HSE06-D3(BJ)//r2SCAN+rVV10 predicts that the reaction F* + H* → HF(g) (recombinative desorption) at the two atoms of one dimer (Ge-F and Ge-H) on Si(001) 2x1 (rest of the surface covered with Cl) (simulation box cross-sectional area: 2.36 nm2) (remark: its k-points omit Γ, so the gap may be too wide) has a lowest unoccupied level of the slab (after the step, with any gaseous product gone, relative to vacuum) of -4.87 eV.
optB88-vdW//rev-vdW-DF2 gives the reaction 1/3 [CuCl]3(g) + 1/2 H2O(g) → Cu(s) + 1/4 O2(g) + HCl(g) (remark: this method missed its lab check, putting depositions too far uphill) an electronic reaction energy of 1.02 eV, a reaction free energy with each gas at 1 bar (200 °C) of 0.74 eV, a reaction free energy with each gas at 1 bar (300 °C) of 0.70 eV and a reaction free energy with each gas at 1 bar (400 °C) of 0.66 eV.
DFT (r2SCAN) predicts that a Ge vacancy with added H near the interface of pseudomorphic Si0.5Ge0.5 on Si(001) (in the Si₀.₅Ge₀.₅, 3.5 Å away from interface 1) (remark: one site in one model; the same calculation in HSE06 missed its lab check) has a transition level above valence band of Si0.5Ge0.5 (0/-1) of 0.14 eV and a transition level above valence band of Si0.5Ge0.5 (-1/-2) of 0.42 eV.
rev-vdW-DF2//r2SCAN+rVV10 predicts that the removal of one surface atom as Ir(g) on Ir(100) surface carrying 6.8 adsorbed iodine atoms per nm², with no termination before adsorption (periodic surface cell, 1.18 nm² in area) (remark: not checked against measurements; an upper bound) has a removal energy (at the easiest site found, with any ligands taken from the surface) of 7.99 eV.